AlGaP2 (P-4m2), (1 0 0) face, 9.6 Å film / DFT-LDA / VBM depth below vacuum 5.65 eV
B2NP (P-4m2) / r2SCAN meta-GGA / calculated maximum gap around the Fermi energy 0.704 eV / calculated energy gap between occupied and unoccupied states 0.704 eV
MnS (R-3m) / DFT (PBE) / length of lattice vector a 3.645 angstrom / c-axis length 8.825 angstrom
S2TeZn3 (R3) / GLLB-SC / orientationally averaged effective hole mass (harmonic average) 0.380 mₑ
α-quartz SiO2 (P3121), (0001) surface, 7.4 Å film / BLYP (remark: doubtful: it includes the strain energy of another functional's geometry) / surface energy σ 2.12 J m⁻²; vs experimental value: SiO2 (quartz, P3121): mean surface energy 0.78 J/m² (powder)
PbSSnTe (R3m), neutral sulfur vacancy defect (VS), 28-atom cell, from the pure elements / DFT (PBEsol) (remark: doubtful: it includes the strain energy of another functional's geometry) / formation energy 2.46 eV
Pb2TiNbO6 (P4/mmm), neutral H interstitial, 30-atom cell / DFT (PBEsol) / density of electronic states g(E) within roughly 0.4 eV on either side of the Fermi level 0.195 states/eV per atom
HSi (P-3m1) / DFT-LDA (remark: doubtful: it includes the strain energy of another functional's geometry) / E_form 0.00 eV per atom
CdHgPb6Se2Te6 (Imm2) / GFN1-xTB (tight binding) / average volume per atom 28.7 Å³ per atom
InN3Sc2 (P-3m1), lead atom occupying an indium lattice site (PbIn), under +3% of biaxial strain in the (0001) plane ({111} on the underlying cubic axes), 1 in 4 / revPBE (remark: doubtful: it includes the strain energy of another functional's geometry) / substitution energy E_sub 2.37 eV
Al2LaO6Y (R32) / WC (remark: doubtful: it includes the strain energy of another functional's geometry) / E_form -3.38 eV per atom
rutile-type IrO2, (0 0 1) face, 4.8 Å film / DFT (PBE) / surface energy σ 2.56 J m⁻²